Computed values

[PBEsol] Au diffusion along the coincidence interface between Cu (111) and the N-terminated (0001) face of WC-type TaN, matched at 4:3 surface cells, rotated by 30°, TaN strained by -0.6% and -0.6% (remark: the same calculation in r2SCAN missed its lab check; an idealized interface): energy difference between substitutional Au and the most stable state of Au there = 0.00 eV, substitutional gold–copper vacancy pair energy relative to the most stable gold state there = 0.36 eV